{"compound": "a-SiO2 slab with 4.1 surface OH per nm²", "system": "reaction O-H* + MoOCl4 → O-MoOCl3* + HCl, 1.45 nm² periodic slab model", "method": "HSE06-D3(BJ)//r2SCAN+rVV10", "remark": "r2SCAN+rVV10 missed its lab check on barriers; one patch of a glass that a learned potential made; the slab has a lower form", "surface reaction barrier starting from the adsorbed state [eV]": 0.56, "E_TS relative to the separated reactants [eV]": -0.41}